Simulation summary

Within r2SCAN, MgCo2Al9 [#191] is found to have an E_f of -0.2 eV/atom.

Within r2SCAN, Ag2ZnAlS4 [I-4] is found to have an E_f of -0.7 eV/atom.

YPt2Ga3 [#12] was studied in r2SCAN, where its E_f equals -0.9 eV/atom.

Within r2SCAN, Tb4Ni13C4 [#65] is found to have an E_f of -0.4 eV/atom.

Within r2SCAN, Ti3Ni2In3 [P-62m] is found to have an E_f of -0.3 eV/atom.

SrCe3S6 [#11] was studied in r2SCAN+rVV10, where its E_f equals -2.3 eV/atom.

Within r2SCAN, Lu3Mg2MnS8 [#166] is found to have an E_f of -1.8 eV/atom.

Within r2SCAN, Sr2Cu3Al6 [#189] is found to have an E_f of -0.2 eV/atom.

Within r2SCAN, La2Ir3ZnAs4 [#115] is found to have an E_f of -0.9 eV/atom.

CuScSnS3 [#11] was studied in r2SCAN, where its E_f equals -1.1 eV/atom.

Within r2SCAN, Ti3Cu2O [#213] is found to have an E_f of -1.0 eV/atom.

Within r2SCAN+U, Cs11LiMn4O16 [#121] is found to have an E_f of -1.8 eV/atom.

Within r2SCAN+rVV10, Ca7SeBr12 [#148] is found to have an E_f of -2.3 eV/atom.

Fe2CoNi5 [#55] was studied in r2SCAN, where its E_f equals -0.1 eV/atom.

YFe2Br8 [#8] was studied in r2SCAN+U+rVV10, where its E_f equals -1.2 eV/atom.

IrCuZn2 [#59] was studied in r2SCAN, where its E_f equals -0.2 eV/atom.

Zr4AgIn3 [#139] was studied in r2SCAN, where its E_f equals -0.3 eV/atom.

C10H12Br2O4 [#14] was studied in r2SCAN+rVV10, where its E_f equals -0.3 eV/atom.

Rb3Ag2O4 [Cmcm] was studied in r2SCAN, where its E_f equals -0.9 eV/atom.

Within r2SCAN+U, SrPuRuO6 [#163] is found to have an E_f of -2.4 eV/atom.

Within r2SCAN, TaPt6In [#123] is found to have an E_f of -0.7 eV/atom.

RbSmCdCl6 [#163] was studied in r2SCAN+rVV10, where its E_f equals -2.2 eV/atom.

RaPbSi2O6 [Cmcm] was studied in r2SCAN, where its E_f equals -2.8 eV/atom.

Ti2MoCu [#123] was studied in r2SCAN, where its E_f equals -0.1 eV/atom.